When WRu$_{4}$Ga$_{3}$ (space group R$\bar{3}$m) is calculated with r²SCAN, the permittivity at 633 nm (ε1) is 22 and the permittivity at 633 nm (ε2) is 22.
When Dy$_{2}$PtAl$_{6}$Si$_{4}$ (space group R$\bar{3}$m) is calculated with r²SCAN, the permittivity at 633 nm (ε1) is 7.6 and the permittivity at 633 nm (ε2) is 25.
We ran r2SCAN+rVV10 on Ba$_{2}$RhPtN (space group P4/mmm) and found that its permittivity at 633 nm (ε1) is 4.5 and its permittivity at 633 nm (ε2) is 11.
We ran r²SCAN on La$_{2}$Pt$_{8}$Si (space group Amm2) and found that its permittivity at 633 nm (ε1) is -6.0 and its permittivity at 633 nm (ε2) is 25.
When ScRuPtAl (space group Pmmm) is calculated with r²SCAN, the permittivity at 633 nm (ε1) is -0.60 and the permittivity at 633 nm (ε2) is 27.
When Hf$_{3}$NiIr$_{2}$Ga$_{2}$Al (space group Amm2) is calculated with r²SCAN, the permittivity at 633 nm (ε1) is 5.7 and the permittivity at 633 nm (ε2) is 24.
When Ni2TiGe (space group P63/mmc) is calculated with r²SCAN, the permittivity at 633 nm (ε1) is 19 and the permittivity at 633 nm (ε2) is 22.
We ran r2SCAN+rVV10 on Ba2SrPt4Sb3 (space group P-4m2) and found that its permittivity at 633 nm (ε1) is 1.3 and its permittivity at 633 nm (ε2) is 13.
When Ti$_{2}$NbN$_{3}$ (space group Immm) is calculated with r²SCAN, the permittivity at 633 nm (ε1) is -16 and the permittivity at 633 nm (ε2) is 4.7.
When Mg3Pd4Si (space group I4/mmm) is calculated with r²SCAN, the permittivity at 633 nm (ε1) is -7.5 and the permittivity at 633 nm (ε2) is 5.5.
When NiRu$_{3}$Ga$_{4}$ (space group Pmmm) is calculated with r²SCAN, the permittivity at 633 nm (ε1) is 2.1 and the permittivity at 633 nm (ε2) is 15.
When SrCu6Ge2 (space group P4/mmm) is calculated with r²SCAN, the permittivity at 633 nm (ε1) is -9.0 and the permittivity at 633 nm (ε2) is 17.
We ran r²SCAN on ordered CaMg$_{1.5}$Zn$_{0.5}$ (space group P6$_{3}$/mmc) and found that its permittivity at 633 nm (ε1) is -17 and its permittivity at 633 nm (ε2) is 10.
We ran r2SCAN+rVV10 on Ga$_{2}$SnSb (space group I$\bar{4}$2d) and found that its permittivity at 633 nm (ε1) is 4.9 and its permittivity at 633 nm (ε2) is 6.9.
When Ti$_{3}$CS$_{3}$ (space group P2$_{1}$/m) is calculated with r²SCAN, the permittivity at 633 nm (ε1) is 6.0 and the permittivity at 633 nm (ε2) is 13.
When PdIn (space group P2$_{1}$3) is calculated with r²SCAN, the permittivity at 633 nm (ε1) is -8.8 and the permittivity at 633 nm (ε2) is 21.
When LaPd$_{6}$In (space group P4/mmm) is calculated with r²SCAN, the permittivity at 633 nm (ε1) is 4.3 and the permittivity at 633 nm (ε2) is 26.
We ran r²SCAN on CaIrGa$_{4}$ (space group Cmcm) and found that its permittivity at 633 nm (ε1) is -9.0 and its permittivity at 633 nm (ε2) is 20.
When La2Ag6Al3 (space group P-62m) is calculated with r²SCAN, the permittivity at 633 nm (ε1) is -12 and the permittivity at 633 nm (ε2) is 15.
When MnCo4 (space group I4/m) is calculated with r²SCAN, the permittivity at 633 nm (ε1) is -4.6 and the permittivity at 633 nm (ε2) is 23.
When Sr2Cu5Ge3 (space group Ibam) is calculated with r²SCAN, the permittivity at 633 nm (ε1) is -7.5 and the permittivity at 633 nm (ε2) is 13.
When ScNiZnAl (space group F$\bar{4}$3m) is calculated with r²SCAN, the permittivity at 633 nm (ε1) is -2.5 and the permittivity at 633 nm (ε2) is 15.
When Y$_{2}$Pd$_{4}$Zn$_{3}$ (space group Cmce) is calculated with r²SCAN, the permittivity at 633 nm (ε1) is -5.5 and the permittivity at 633 nm (ε2) is 16.
When TaGeSi (space group P4/nmm) is calculated with r²SCAN, the permittivity at 633 nm (ε1) is 14 and the permittivity at 633 nm (ε2) is 11.